First-principles data

When the reaction GeH2(g) + H* → GeH3* (insertion in a surface bond) at a surface Si atom on H:Si(111) surface (lateral cell size 1.15 nm²) is calculated with r2SCAN+rVV10, the length of the new Ge-Si bond in the product is 2.38 Å and the length of the new Ge-H bond in the product is 1.53 Å.